Formula	Space group	Case	Functional	Calculated lowest direct band-gap energy E_dir [eV]	expt.
InGa₂AlO₆	R3	+3% uniaxial deformation along [0001]	LDA	2.493	-
Mg₂AsCl	P3m1	+2.4% biaxial strain in (0001), no Poisson relaxation	HSE06@PBE	2.058	-
Ge₂ZrHfO₆	P4/mmm	-	r2SCAN	1.678	-
BaTiV2O8	I-4m2	at 3 GPa	LDA+U	1.850	-
zinc-blende cadmium selenide	F4̄3m	-	PBE0	2.056	band gap = 1.7 eV (sphalerite, 300 K, direct)
Cu₂InAlO₄	Imm2	-	PBEsol	1.115	-
AsNbO4	Pna21	+2.4% uniaxial strain along [001]	HSE06@PBE	4.517	-
ScBi₂GaO₆	R3̄	-	PBEsol	2.727	-
α-aluminium arsenate	-	+4.5% biaxial strain in (0001), no Poisson relaxation	PBE0@PBE	6.695	-
ordered NaCl₀.₅Br₀.₅	P4/mmm	-	r2SCAN	4.163	-
α-tin(II) pyrophosphate	-	+1.5% equibiaxial strain in (001)	PBE0@PBE	5.179	-
Pb₂ZrSnO₆	P4mm	-	HSE06@PBE	3.910	-
Sc₂CF₂	P3̄m1	-	HSE06	2.365	-
KLiH₂O₂	C2	-	HSE06	5.148	-
Pb₂P₂O₇ (lead(II) pyrophosphate)	P2₁/c	+4.5% equibiaxial strain in (001)	HSE06@PBE	5.301	-
In₄GaAlAs₆	P3m1	-	PBE0	1.188	-